Simulation summary

- MgFeO2 [P4/mmm]: PBEsol+DMFT highest long-lived on-site d-electron moment in the paramagnetic (PM) phase 3.838 μB, instantaneous d-shell moment (maximum over sites) 3.858 μB
- Ba2CoSi2O7 [P-421m]: PBEsol+DMFT highest long-lived on-site d-electron moment in the paramagnetic (PM) phase 2.884 μB, instantaneous d-shell moment (maximum over sites) 2.905 μB
- Nb2S9 [#2]: PBEsol+DMFT highest long-lived on-site d-electron moment in the paramagnetic (PM) phase 0.063 μB, instantaneous d-shell moment (maximum over sites) 1.625 μB
- LaCu2O4 [#88], substitutional mercury on the copper site (Hg_Cu), 1 in every 8 substituted: PBEsol+DMFT (remark: doubtful: the cells may differ in a second way, such as a distortion that only some of them made, so their differences needn't come from the stated change) highest long-lived on-site d-electron moment in the paramagnetic (PM) phase 0.698 μB, instantaneous d-shell moment (maximum over sites) 0.910 μB
- YTiGe [#139], neutral titanium-on-yttrium antisite (Ti_Y), 30-atom supercell: PBEsol+DMFT highest long-lived on-site d-electron moment in the paramagnetic (PM) phase 0.697 μB, instantaneous d-shell moment (maximum over sites) 1.746 μB
- CrRh2Co (100) surface [#139], 7.4 Å thick: PBEsol+DMFT highest long-lived on-site d-electron moment in the paramagnetic (PM) phase 4.110 μB, instantaneous d-shell moment (maximum over sites) 4.243 μB
- Fe5Ga (100) surface [#65], 3.9 Å thick: PBEsol+DMFT highest long-lived on-site d-electron moment in the paramagnetic (PM) phase 2.529 μB, instantaneous d-shell moment (maximum over sites) 2.744 μB
- LaCoSb2 [#129]: PBEsol+DMFT highest long-lived on-site d-electron moment in the paramagnetic (PM) phase 0.696 μB, instantaneous d-shell moment (maximum over sites) 1.512 μB, quasiparticle mass enhancement 1/Z 2.174
- AgCrTiS4 [#10], substitutional cadmium on the chromium site (Cd_Cr), 1 in every 4 substituted: PBEsol+DMFT highest long-lived on-site d-electron moment in the paramagnetic (PM) phase 3.081 μB, instantaneous d-shell moment (maximum over sites) 3.313 μB
- MgTi4InN2 [#187], substitutional fluorine on the nitrogen site (F_N), 1 in every 8 substituted: PBEsol+DMFT highest long-lived on-site d-electron moment in the paramagnetic (PM) phase 0.199 μB, instantaneous d-shell moment (maximum over sites) 1.633 μB
- NiBiF5 [#15], substitutional aluminum on the nickel site (Al_Ni), 1 in every 4 substituted: PBEsol+DMFT (remark: not the ground state) highest long-lived on-site d-electron moment in the paramagnetic (PM) phase 1.945 μB, instantaneous d-shell moment (maximum over sites) 1.960 μB
- Nb3B4 [#12]: PBEsol+DMFT highest long-lived on-site d-electron moment in the paramagnetic (PM) phase 0.038 μB, instantaneous d-shell moment (maximum over sites) 1.683 μB
- SrRuNiO6 (11-20) surface [#149], 5.0 Å thick: PBEsol+DMFT highest long-lived on-site d-electron moment in the paramagnetic (PM) phase 1.851 μB, instantaneous d-shell moment (maximum over sites) 2.070 μB
- CrRu2Zn [#123], neutral zinc monovacancy (V_Zn), 32-atom supercell: PBEsol+DMFT highest long-lived on-site d-electron moment in the paramagnetic (PM) phase 0.775 μB, instantaneous d-shell moment (maximum over sites) 2.160 μB
- Mn8Co3NiAl4 [#215]: PBEsol+DMFT highest long-lived on-site d-electron moment in the paramagnetic (PM) phase 2.435 μB, instantaneous d-shell moment (maximum over sites) 2.890 μB
- MnIr3Al2 [#123], neutral aluminum monovacancy (V_Al), 24-atom supercell: PBEsol+DMFT highest long-lived on-site d-electron moment in the paramagnetic (PM) phase 3.794 μB, instantaneous d-shell moment (maximum over sites) 3.933 μB
- CrSnO2 [P63/mmc], Al substituting for Cr, 1 in 8: PBEsol+DMFT highest long-lived on-site d-electron moment in the paramagnetic (PM) phase 2.947 μB, instantaneous d-shell moment (maximum over sites) 3.080 μB
- Ag2MnCr2S6 (010) surface [#12], 15.4 Å thick: PBEsol+DMFT highest long-lived on-site d-electron moment in the paramagnetic (PM) phase 3.274 μB, instantaneous d-shell moment (maximum over sites) 3.485 μB
- VMnRuZn (110) surface [#216], 6.2 Å thick: PBEsol+DMFT highest long-lived on-site d-electron moment in the paramagnetic (PM) phase 3.523 μB, instantaneous d-shell moment (maximum over sites) 3.664 μB
- D03 triiron aluminide, substitutional antimony on the iron site (Sb_Fe) (next to 8 Fe), 1 in every 24 substituted: PBEsol+DMFT highest long-lived on-site d-electron moment in the paramagnetic (PM) phase 2.270 μB, instantaneous d-shell moment (maximum over sites) 2.575 μB
- Fe5Ga2Si [#139]: PBEsol+DMFT highest long-lived on-site d-electron moment in the paramagnetic (PM) phase 2.122 μB, instantaneous d-shell moment (maximum over sites) 2.465 μB
- RhPt4, (110)-oriented film, ≈9-Å-thick layer, film plane {210} in the underlying cubic frame, outermost Pt exchanged for Ni: PBEsol+DMFT highest long-lived on-site d-electron moment in the paramagnetic (PM) phase 0.584 μB, instantaneous d-shell moment (maximum over sites) 1.293 μB, quasiparticle mass enhancement 1/Z 1.498
- Ir5Rh4 [#139]: PBEsol+DMFT highest long-lived on-site d-electron moment in the paramagnetic (PM) phase 0.082 μB, instantaneous d-shell moment (maximum over sites) 1.288 μB, quasiparticle mass enhancement 1/Z 1.071
- Rb2NaMnF6 [I4/mmm], (100) surface, 5.9 Å film: PBEsol+DMFT highest long-lived on-site d-electron moment in the paramagnetic (PM) phase 3.919 μB, instantaneous d-shell moment (maximum over sites) 3.968 μB